* ZrTi2Ru3 in P4/mmm: LDA computed band gap 0.00 eV
* Al3Mg in I4/mmm, lattice parameters set to VAl3 values: LDA computed band gap 0.00 eV
* Cu2MnPt in I4/mmm: r2SCAN computed band gap 0.00 eV
* AuHf in P4/nmm: PBEsol computed band gap 0.00 eV
* Al5GaN5P in P3m1: WC computed band gap 0.00 eV
* Al2GaNP2 in P3m1, +1% (0001) biaxial strain, out-of-plane dimension fixed: r2SCANh computed band gap 1.03 eV
* O4SrW in P2/c: r2SCANh computed band gap 4.55 eV
* ordered Cs0.5Li0.5CuBr2 in I222, uniaxial strain ε = -0.5% along [100]: HSE06 computed band gap 3.72 eV
* CuAu-I-type MnPd, +1% (001) biaxial strain, out-of-plane dimension fixed: HSE06 computed band gap 0.00 eV
* Na6OSe2 in P-3m1, lattice parameters set to Na6OTe2 values: HSE06 computed band gap 1.96 eV
* BLiN2Na2 in I4/mmm: HSE06 computed band gap 2.20 eV
* Li3S3SbTe in R3m: HSE06 computed band gap 2.61 eV
* Cl3NaSn in Cmc21, lattice parameters set to NaSnBr3 values: M08-HX computed band gap 5.41 eV
* ordered Cs2Sr2As0.5P0.5Bi in I4mm: r2SCAN computed band gap 1.37 eV
* KLaPo2 in P63/mmc: r2SCAN computed band gap 1.78 eV
* CsNaLiTaS4 in I-4, at 3 GPa: SCAN0 computed band gap 4.51 eV